Calculated properties

formula & space group & case & functional & remark & result \\
\hline
cubic nickel monoaluminide (NiAl) & Pm-3m & freestanding 1.42-nm-thick (110)-oriented thin film, 7 atomic layers & r²SCAN & - & density of states at the Fermi level 0.466 states/(eV atom) \\
cubic tantalum metal (Ta) & Im-3m & freestanding [111]-oriented nanowire, 0.49 nm in diameter,, 3 atoms per repeat & r²SCAN & magnetic here, unlike the bulk, perhaps spuriously; functionals differ widely on its moments; another spin state competes & density of states at the Fermi level 1.22 states/(eV atom) \\
cubic IrAl & Pm-3m & random vacancies on the Ir sublattice, 6.1 per 100 lattice sites, or 12% of the Ir sites & PBEsol & - & density of states at the Fermi level 0.19 states/(eV atom) \\
TiSi2 & Fddd & free-standing 0.85 nm thick (001) film, with a the shortest axis and c the longest, 4 atomic layers & PBEsol on rescaled r2SCAN geometries & - & density of states at the Fermi level 0.643 states/(eV atom) \\
Cu & Fm-3m & free-standing 0.72 nm thick (100) film, 4 atomic layers, with 7.8 O atoms/nm² adsorbed in an ordered layer on the top face & PBEsol on rescaled r2SCAN geometries & - & Fermi-level DOS normalized per conductor atom 0.366 states/(eV atom) \\
Au & Fm-3m & free-standing 1.17 nm thick (110) film, 8 atomic layers & RPBE on rescaled r2SCAN geometries & - & density of states at the Fermi level 0.314 states/(eV atom) \\
cubic rhodium silicide (RhSi) & P2_13 & freestanding [111]-oriented nanowire, 0.45 nm in diameter,, 10 atoms per repeat, as Rh5Si5 & RPBE on rescaled r2SCAN geometries & partly reconstructed from the ideal cut & density of states at the Fermi level 0.522 states/(eV atom) \\
amorphous W80C20 (a-W80C20) & - & melt-quenched & r2SCAN on PBEsol geometries & a learned potential made the glass & density of states at the Fermi level 0.52 states/(eV atom) \\